We ran DFT-r2SCAN on Ca3IrGa3Ge2 (P-62m, No. 189) and found that its mean Bader charge (Ca) is 1.34 e, its mean Bader charge (Ir) is -1.56 e, its mean Bader charge (Ga) is 0.07 e and its mean Bader charge (Ge) is -1.34 e. We ran DFT-r2SCAN on Pd4PtAg (Fddd, No. 70) and found that its mean Bader charge (Pd) is 0.01 e, its mean Bader charge (Pt) is -0.24 e and its mean Bader charge (Ag) is 0.19 e.